Crystal & Symmetry & Functional & Result \\
\hline
Lu2ReC2 & Pnma & r²SCAN & nearest neighbours (Re–C) 1.92 Å; nearest neighbours (Lu–C) 2.43 Å \\
Ca8 In2 Pt1 & C2/m, no. 12 & r²SCAN & nearest neighbours (Ca–Pt) 2.93 Å; nearest neighbours (Ca–In) 3.22 Å \\
C$_{18}$H$_{14}$Cl$_2$CoN$_4$ & Pc, no. 7 & r²SCAN+rVV10 & nearest neighbours (C–H) 1.08 Å; nearest neighbours (C–N) 1.34 Å; nearest neighbours (C–C) 1.38 Å; nearest neighbours (Co–N) 1.99 Å; nearest neighbours (Co–Cl) 2.23 Å \\
Ga1 Pd8 Sb2 & C2/m, no. 12 & r²SCAN & nearest neighbours (Pd–Ga) 2.57 Å; nearest neighbours (Pd–Sb) 2.62 Å \\
K2 Pd1 Se4 V1 & Fddd, no. 70 & r²SCAN+rVV10 & nearest neighbours (V–Se) 2.31 Å; nearest neighbours (Pd–Se) 2.47 Å; nearest neighbours (K–Se) 3.35 Å \\
In3 Na3 S8 Te1 & R$\bar{3}$m, no. 166 & r²SCAN & nearest neighbours (In–S) 2.64 Å; nearest neighbours (Te–S) 2.68 Å; nearest neighbours (Na–S) 2.89 Å \\
C2 Co1 Hf4 & Cmcm, no. 63 & r²SCAN & nearest neighbours (Hf–C) 2.26 Å; nearest neighbours (Hf–Co) 2.51 Å \\
C3 Sc2 Sn3 Ti4 & C2/c, no. 15 & r²SCAN & nearest neighbours (Ti–C) 2.12 Å; nearest neighbours (Sc–C) 2.27 Å; nearest neighbours (Sc–Sn) 3.01 Å \\
Ca1 Co1 La1 & C2/m, no. 12 & r²SCAN+rVV10 & nearest neighbours (Co–Co) 2.25 Å; nearest neighbours (La–Co) 2.81 Å; nearest neighbours (Ca–Co) 2.89 Å \\
Ag2 Al1 S4 Sr1 & I222, no. 23 & r²SCAN & nearest neighbours (Al–S) 2.25 Å; nearest neighbours (Ag–S) 2.47 Å; nearest neighbours (Sr–S) 3.14 Å \\
ordered Rb$_{1.5}$Na$_{0.5}$MnCl$_4$ & P$\bar{3}$m1, no. 164 & r²SCAN+U+rVV10 & nearest neighbours (Mn–Cl) 2.30 Å; nearest neighbours (Na–Cl) 2.69 Å; nearest neighbours (Rb–Cl) 3.10 Å \\
C$_9$H$_{21}$ClF$_3$N$_3$Si & R3c, no. 161 & r²SCAN+rVV10 & nearest neighbours (H–C) 1.09 Å; nearest neighbours (N–C) 1.49 Å; nearest neighbours (Si–F) 1.65 Å; nearest neighbours (H–Cl) 2.63 Å \\
Ag1 Cl4 Cs2 I1 & Imma, no. 74 & r²SCAN+rVV10 & nearest neighbours (Ag–Cl) 2.36 Å; nearest neighbours (I–Cl) 2.56 Å; nearest neighbours (Cs–Cl) 3.26 Å \\
NaInSn2Br8 & P2/m & r²SCAN+rVV10 & nearest neighbours (In–Br) 2.67 Å; nearest neighbours (Sn–Br) 2.84 Å; nearest neighbours (Na–Br) 2.88 Å \\
Al3 Ga2 Ni1 Sc3 & P$\bar{6}$2m, no. 189 & r²SCAN & nearest neighbours (Ni–Al) 2.54 Å; nearest neighbours (Ga–Al) 2.60 Å; nearest neighbours (Sc–Ni) 2.72 Å \\
NiBrCl & Pmn21 & r²SCAN+U+rVV10 & nearest neighbours (Ni–Cl) 2.40 Å; nearest neighbours (Ni–Br) 2.54 Å \\
At1 Ba10 Br4 N5 & R$\bar{3}$m, no. 166 & r²SCAN+rVV10 & nearest neighbours (Ba–N) 2.79 Å; nearest neighbours (Ba–Br) 3.43 Å; nearest neighbours (Ba–At) 3.69 Å \\
Ca2 Pt1 Si2 & P4/mbm, no. 127 & r²SCAN & nearest neighbours (Si–Si) 2.46 Å; nearest neighbours (Pt–Si) 2.54 Å; nearest neighbours (Ca–Si) 2.94 Å \\
Br8 Ir1 Li2 Pb1 & P2/m, no. 10 & r²SCAN+rVV10 & nearest neighbours (Ir–Br) 2.49 Å; nearest neighbours (Li–Br) 2.72 Å; nearest neighbours (Pb–Br) 2.89 Å \\
Ga3 Ru3 Sc2 & Pmmm, no. 47 & r²SCAN & nearest neighbours (Ru–Ga) 2.62 Å; nearest neighbours (Sc–Ru) 2.66 Å; nearest neighbours (Sc–Ga) 2.76 Å \\
Li4NAt & Pbcm & r²SCAN & nearest neighbours (Li–N) 1.89 Å; nearest neighbours (Li–At) 2.94 Å \\
Ti3Ni4In & P4/mmm & r²SCAN & nearest neighbours (Ti–Ni) 2.53 Å; nearest neighbours (Ni–In) 2.71 Å \\
Br2 I1 Tl3 & Immm, no. 71 & r²SCAN+rVV10 & nearest neighbours (Tl–Br) 3.28 Å; nearest neighbours (Tl–I) 3.37 Å \\
Eu1 Lu1 S2 & R$\bar{3}$m, no. 166 & r²SCAN & nearest neighbours (Lu–S) 2.71 Å; nearest neighbours (Eu–S) 2.89 Å \\